Computed values

## Mn2Ir3Ge in P63/mmc
PBEsol+SOC results
remark: not the ground state
density of states within about 0.4 eV of the Fermi level: 0.813 states/eV per atom
largest spin moment on one atom: 3.887 μB
largest orbital moment on one atom, in size: 0.033 μB

## Au1 Pd2 Te6 in P3̄1c, No. 163
WC results
density of states within about 0.4 eV of the Fermi level: 0.526 states/eV per atom

## Cu9 Se8 in Fm3̄m, No. 225
PBEsol results
density of states within about 0.4 eV of the Fermi level: 0.762 states/eV per atom

## Co1 Ru1 Si4 in R3̄m, No. 166, at 15 GPa
r2SCAN results
density of states within about 0.4 eV of the Fermi level: 0.337 states/eV per atom

## P1 Ti2 in Pnma, No. 62
PBEsol results
density of states within about 0.4 eV of the Fermi level: 0.795 states/eV per atom

## Al6 Cu6 Ti1 in Immm, No. 71
vdW-DF3-opt2 results
density of states within about 0.4 eV of the Fermi level: 0.329 states/eV per atom

## Au2 Co1 In1 Sn1 in P3m1, No. 156, antiferromagnetic order between adjacent (101̄1) planes
r2SCAN results
density of states within about 0.4 eV of the Fermi level: 0.405 states/eV per atom
largest spin moment on one atom: 1.508 μB

## Au1 Cu1 In1 Ni1 in F4̄3m, No. 216
optB88-vdW results
density of states within about 0.4 eV of the Fermi level: 0.434 states/eV per atom

## Mo1 S8 Ti2 V1 in Pmm2, No. 25
LDA results
density of states within about 0.4 eV of the Fermi level: 0.448 states/eV per atom

## Pt5 Y1 in Cm, No. 8, lattice fixed to that of PuPt₅
MGGAC results
density of states within about 0.4 eV of the Fermi level: 0.726 states/eV per atom

## NbPt3S8 in P-3m1
rev-vdW-DF2 results
density of states within about 0.4 eV of the Fermi level: 0.223 states/eV per atom

## Mg2Fe10As3P in C2
HSEsol results
density of states within about 0.4 eV of the Fermi level: 0.316 states/eV per atom
spin polarisation near the Fermi level: -12.35 %
largest spin moment on one atom: 2.899 μB

## Hf3 Pt1 S4 Te4 in P2/m, No. 10
rev-vdW-DF2 results
density of states within about 0.4 eV of the Fermi level: 0.332 states/eV per atom

## Cr4 V3 in R3̄, No. 148, at 7.5 GPa
r2SCAN results
density of states within about 0.4 eV of the Fermi level: 0.824 states/eV per atom

## C8 Nb1 Si2 Ti4 V1 in Pm, No. 6
HSE06 results
density of states within about 0.4 eV of the Fermi level: 0.214 states/eV per atom

## Mo15 W1 in Pm3̄m, No. 221
r2SCAN results
density of states within about 0.4 eV of the Fermi level: 0.614 states/eV per atom

## Ba1 Co1 O2 in Cmme, No. 67, biaxially strained by -0.75% in the (010) plane
r2SCAN results
remark: doubtful: the run may have ended in a false, metastable or unconverged electronic or spin state
density of states within about 0.4 eV of the Fermi level: 0.652 states/eV per atom
largest spin moment on one atom: 2.315 μB

## Al2 Fe2 Y1 in I4/mmm, No. 139, ferromagnetic
HSE06 results
remark: doubtful: the cell isn't fully relaxed
density of states within about 0.4 eV of the Fermi level: 0.563 states/eV per atom
spin polarisation near the Fermi level: -18.15 %
largest spin moment on one atom: 2.754 μB

## S10 Sn4 Ta1 in P3̄m1, No. 164
rMS-RPBEl results
density of states within about 0.4 eV of the Fermi level: 0.144 states/eV per atom

## Co3 Ga6 Ni2 Rh1 in I4/mmm, No. 139, biaxially strained by +3% in the (110) plane
PBEsol results
remark: doubtful: the cells may be in different spin or electronic states, so their differences needn't come from the stated change
density of states within about 0.4 eV of the Fermi level: 0.603 states/eV per atom

## Sb1 Sc3 Te2 in C2/m, No. 12, Immm ordering
PBEsol results
density of states within about 0.4 eV of the Fermi level: 0.607 states/eV per atom

## RuP in Pnma
r2SCAN results
density of states within about 0.4 eV of the Fermi level: 0.435 states/eV per atom

## C2 Nb1 W1 in Pmm2, No. 25, uniaxial [100] strain of +3%, laterally clamped
PBEsol results
density of states within about 0.4 eV of the Fermi level: 0.542 states/eV per atom
energy relative to the unstrained cell: 22.97 meV/atom
uniaxial stress, positive in tension: 23.06 GPa

## Ba3Mn2FeO9 in P3m1
PBEsol results
density of states within about 0.4 eV of the Fermi level: 0.409 states/eV per atom
spin polarisation near the Fermi level: 34.21 %
largest spin moment on one atom: 3.046 μB